DFT results

- ordered Sc0.75In0.125Al0.125N [No. 8], neutral vacant Sc site (VSc) (site 4 of 6), 32-atom cell, from the pure elements: r²SCAN ΔE_f 9.80 eV
- hafnium titanium nitride (Hf2Ti3N4) [No. 164], P-on-N substitution (PN) (site 2 of 2), 1 in 16: OFR2 density of states within about 0.4 eV of the Fermi energy 0.445 states/eV per atom
- Au2GaSn2 [Cmc21], Cd substituting for Ga, 1 in 6: HSEsol density of states within about 0.4 eV of the Fermi energy 0.261 states/eV per atom
- strontium calcium telluride (SrCa2Te3) [No. 71], (010) surface, 12.8 Å film: GGA-PBEsol ionization potential (IP) 4.61 eV
- Ag4CuIn [Amm2], (010) surface, 4.4 Å film: r²SCAN work function φ 4.26 eV
- intermetallic Nb2Rh [No. 140], (100) surface, 6.2 Å film: r²SCAN work function φ 3.75 eV
- CuAl5 [P-3m1], neutral Cu-on-Al antisite (site 3 of 3), 24-atom cell: r²SCAN mean outward NN displacement Δr around the defect -0.017 Å, maximum host-atom displacement 0.041 Å
- nickel rhodium fluoride (NiRhF6) [No. 148], (10-10) surface, 4.3 Å film: HSE (remark: doubtful: this k-mesh is coarse for a metal) E_vac − E_CBM 7.88 eV
- intermetallic Ti4Mo3 [No. 12], (001) surface, 10.4 Å film: EAM (force field) γ_surf 2.17 J m-2
- La3CoGaS7 [P63], neutral Cu interstitial, 24-atom cell: r2SCAN+rVV10 (remark: doubtful) computed widest band gap in the vicinity of the Fermi level 0.862 eV
- intermetallic FeIr2Pt [No. 119], (100) surface, 3.8 Å film: HISS computed band gap 0.00 eV
- K4NiO4 [C2/m]: HSE largest on-site spin moment 1.027 μB
- Fe2CoPt9 [P4/mmm], neutral Co vacancy, 48-atom cell: PBEsol+DMFT (remark: not the ground state) largest long-lived d-shell local moment in the paramagnetic state 2.930 μB, max. instantaneous d moment 3.065 μB
- Na4TlI5 [Immm], (010) surface, 9.9 Å film: HSE computed band gap 4.01 eV
- intermetallic HfIrNi [No. 11]: HSE computed band gap 0.00 eV
- Sc9SbGe6 [No. 162], far pair: HSE density of states within about 0.4 eV of the Fermi energy 0.460 states/eV per atom
- pyrochlore-type lanthanum zirconium oxide, Ge-on-O substitution (GeO) (next to 4 La), 1 in 28: MACE-MPA-0 (machine-learned potential) substitution energy E_sub 10.34 eV
- BiSbTe3 [No. 31], Pb-on-Bi substitution (PbBi) (6-fold site), 1 in 8: r2SCAN+D3(BJ) unit-cell parameter a 4.287 Å, cell parameter along the b axis 13.17 Å, c lattice constant 12.12 Å, mean distance between the dopant and its 6 nearest neighbours 3.227 Å, atomic volume change ΔΩ/Ω_0 -0.244 %
- LuCuIn [P-62m], (10-10) surface, 18.9 Å film: BEEF-vdW density of states within about 0.2 eV of the Fermi energy 0.560 states/eV per atom
- Cm3CdO4 [No. 166], neutral vacant Cd site (VCd), 32-atom cell: GGA-PBEsol (remark: doubtful) density of states within about 0.4 eV of the Fermi energy 0.491 states/eV per atom, spin polarization near the Fermi level -2.64 %
- Rb4Cu3AuO8 [Cm]: GGA-PBEsol (remark: doubtful: it relaxed to a cell whose proportions differ from the given one's by over 8%) computed band gap 0.82 eV
- iridium aluminum silicide (IrAl6Si2) [No. 157], Ag-on-Ir substitution (AgIr), 1 in 6: HSE substitution energy E_sub 3.62 eV
- CuGePS [No. 160], (11-20) surface, 3.7 Å film: HISS computed minimum direct band gap 2.399 eV
- cesium rubidium rhodium oxide (Cs2Rb2RhO4) [No. 8]: PBEsol+SOC largest on-site spin moment 1.526 μB, maximum on-site orbital magnetic moment (absolute value) 0.087 μB